Simulation summary

Calculations on the deprotonation of [Cu(H2O)6]²⁺ in water to give [Cu(OH)(H2O)5]⁺ and H⁺ with LC-ωPBE-D3(BJ)/SMD//B3LYP-D4 with no outer waters and a literature proton hydration energy (remark: the same calculation in ωB97M-V/SMD missed its lab check; the method's mean absolute error on like measurements is 4.1 log units) yield a pKa at 25 °C of 5.5.
Calculations on an ordered monolayer of the thiol C11H24S (R-SH → RS* + ½ H2, R = undecyl) on bare W(110) (4.72 molecules per nm², 1 per cell) with optB88-vdW on rev-vdW-DF2 geometries (remark: not checked against measurements; noisy by about 0.05 eV) yield a work function of the uncoated surface of 5.07 eV.
Calculations on an O atom (bonded to 2 Ga and 1 Zn; 2.84 Å from the defect) at an O vacancy (charge 0; the missing O was bonded to 1 Ga and 2 Zn; nearest metals Ga at 1.5 Å, Zn at 1.7 Å, Zn at 1.9 Å, Ga at 2.7 Å and Ga at 2.7 Å) in a-InGaZnO4 (cooling rate 270 K/ps) with HSE06 on r2SCAN geometries (remark: such values missed their lab check; a learned potential made the glass; includes a lasting rearrangement of the glass) yield a quadrupole coupling C_Q of ¹⁷O of 5.59 MHz.
With dielectric-dependent range-separated hybrid r2SCAN, we obtain for the intralayer interstitial Te_i in unsupported monolayer GaTe a most stable charge with Fermi level in mid gap of 0.00 e, a highest stable charge of 1 e and a lowest stable charge of -2 e.
With r2SCAN+rVV10, we obtain for a shorted capacitor of wurtzite Al0.67Sc0.33N (0001) on Pt(111) and under Al(111) (8 cation planes thick, ordered alloy with zigzag chains of the rarer cation, fcc Pt and fcc Al strained to fit the film, abrupt single-domain model, polarized toward the top interface, at the interface that the polarization points toward) (remark: not checked against measurements) a distance from the film's outermost cations to the electrode's first plane of 2.73 Å, a buckling of the electrode's first plane of 0.03 Å, a Bader charge of the nearer half of the electrode of -2.66 e/nm², a mean Bader charge of the film's outermost N of -2.24 e and a greatest height of the film's N beyond its outermost cations of -0.50 Å.
Calculations on w-GaN:Sc with Sc at 33.3% of cation sites ((0001) thin film under 0% biaxial strain, one quasirandom Ga32Sc16N48 supercell) with LDA (remark: the same calculation in r2SCAN+rVV10 missed its lab check) yield an optical permittivity perpendicular to c of 6.15 and an optical permittivity along c of 6.36.
With PBE0-D3(BJ) on r2SCAN+rVV10 geometries, we obtain for the reaction Si-N + H2S → Si-SH + H-N of one molecule with one Si-N bond in amorphous Si44N62H26 (a model of SiN:H at 20 at.% H concentration) (at one 1.79 Å bond picked for a low transition state, with the attacked Si bonded to 1 H and 3 N, and the leaving N to 1 H and 2 Si at angles of 119° and 126° to the bond) (remark: barely checked against measurements; the glass is a bond-switching model; probably about 0.2 eV too low, to judge by coupled cluster on molecules) an activation barrier (from the molecule's lowest state beside the bond) of 0.44 eV.
Calculations on an O atom (bonded to 2 In, 1 Ga and 1 Zn; 3.47 Å from the defect) at an O vacancy (charge 0; the missing O was bonded to 2 In and 2 Zn; nearest metals Zn at 1.6 Å, In at 1.9 Å, In at 2.2 Å, Zn at 2.4 Å and In at 3.5 Å) in amorphous In-Ga-Zn oxide (In:Ga:Zn = 2:1:1) with r2SCAN (remark: such values missed their lab check; a learned potential made the glass) yield a quadrupole coupling C_Q of ¹⁷O of -3.59 MHz and a field-gradient asymmetry η of 0.48.
Calculations on the gas-phase reaction In(NMe2)3 + NH3 → In(NH2)(NMe2)2 + HNMe2 with PBE0-D3(BJ) (remark: not checked against measurements) yield a reaction enthalpy at 298 K of -5.6 kJ/mol and a reaction entropy at 298 K and 1 bar of 46 J/(mol K).
Calculations on an O atom (bonded to 1 In and 2 Ga; 2.18 Å from the defect) at interstitial H (charge +1; as a hydroxyl; nearest metals Ga at 2.4 Å, Ga at 2.4 Å, Zn at 2.4 Å, Ga at 2.7 Å and Zn at 2.9 Å) in a-In–Ga–Zn–O with cation ratio In:Ga:Zn = 1:2:1 with HSE06 on r2SCAN geometries (remark: such values missed their lab check; a learned potential made the glass) yield a quadrupole coupling C_Q of ¹⁷O of 4.60 MHz.
Calculations on the gas-phase reaction Ru(CO)4(PMe3) → Ru(CO)3(PMe3) + CO with a collision-limit estimate on PBE0-D3(BJ) (remark: not checked against measurements) yield a log10 of an upper bound on the high-pressure rate constant in s⁻¹ (200 °C) of 1.7, a log10 of an upper bound on the high-pressure rate constant in s⁻¹ (300 °C) of 4.7 and a log10 of an upper bound on the high-pressure rate constant in s⁻¹ (400 °C) of 6.8.
Calculations on planar-constrained hexagonal h-Ga0.75Sc0.25N with 12.5% of the cations replaced by Gd (σ = 0, single SQS configuration, Ga30Sc12Gd6N48) with r2SCAN+rVV10 (remark: not checked against measurements) yield a lattice constant a of 3.504 Å and a lattice constant c of 4.661 Å.